r²SCAN, harmonic predicts that Ba3CaTb8Pd4O20 (I4) has a lowest zone-center optical phonon frequency from r2SCAN (imaginary modes shown as negative) of 69 cm^-1, a r2SCAN frequency of the highest-lying Γ phonon before the LO-TO correction of 719 cm^-1, a r2SCAN minimum phonon frequency ω_min over cell-doubling modes (< 0 if imaginary) of 53 cm^-1, a r2SCAN most negative phonon frequency (0 if no imaginary modes) of 0 cm^-1, a max. phonon freq. (r2SCAN) of 721 cm^-1 and a ⟨ωph⟩ (r2SCAN) of 283 cm^-1.
r²SCAN predicts that HfSi2PoO8 (I-4m2) has a volume per atom of 11.6 Å3/atom.
r²SCAN+rVV10 gives the NaGe2AsCl14 (0001) surface (P-31c) an ionization potential (semilocal DFT) of 7.93 eV and an electron affinity Eea calculated with a semilocal XC functional of 6.05 eV.
r²SCAN+rVV10 gives RbCaI3 (Pnma) a volume per atom of 40.8 Å3/atom.